We ran r²SCAN ΔSCF on a Li interstitial neighboring a Sc-for-Hf substitution in m-HfO2 (charge 0, atom: Li with 5 O at 1.85 to 2.09 Å, 1 Sc at 2.36 Å and 1 Hf at 2.63 Å, part of the defect) (remark: such values missed their lab check, which had only other elements) and found that its Li 1s binding energy minus that of lithium substituting for hafnium in charge state -3 is 0.94 eV, its initial-state contribution to the Li 1s core-level shift relative to substitutional Li on the Hf site in charge state -3 is 1.61 eV and its final-state contribution to the Li 1s core-level shift relative to Li on the Hf site in charge state -3 is -0.67 eV.